At the PBEsol on r²SCAN geometries level, Ti in solid solution in NiSi (Pnma, No. 62) (rich limits set by the pure elements or spontaneous vacancies, ignoring other compounds) (remark: the same calculation in r2SCAN missed its lab check; this route is in doubt) shows an equilibrium activation energy for diffusion by the Ni vacancy mechanism, relative to its most stable site (Ni-rich limit) of 5.87 eV and an equilibrium E$_{a}$ for Ni-vacancy-assisted diffusion from the ground-state site, Si-rich of 2.83 eV.
According to optB86b-vdW on r²SCAN geometries, In in solid solution in AlNi (Pm$\bar{3}$m, No. 221) (rich limits set by the pure elements or spontaneous vacancies, ignoring other compounds) (remark: the same calculation in r2SCAN missed its lab check; this route is in doubt) has an equilibrium activation energy for diffusion by the Ni vacancy mechanism, relative to its most stable site (Ni-rich limit) of 6.14 eV, an equilibrium E$_{a}$ for Al-vacancy-assisted diffusion from the ground-state site, Ni-rich of 2.43 eV, an equilibrium E$_{a}$ for Ni-vacancy-assisted diffusion from the ground-state site, Al-rich of 2.95 eV and an equilibrium activation energy for diffusion by the Al vacancy mechanism, relative to its most stable site (Al-rich limit) of 3.50 eV.